{"compound": "monoclinic Cs2H2Te", "space_group": "C2/c, No. 15", "system": "+1% biaxial strain in the (010) plane", "method": "PBEsol", "m_e* [mₑ]": 0.54}
{"compound": "orthorhombic Cd2Pb3Sn3S8", "space_group": "Pmm2, No. 25", "system": "+0.5% uniaxial strain along [100]", "method": "SevenNet-l3i5 (machine-learned potential)", "volume [Å^3/atom]": 24.8}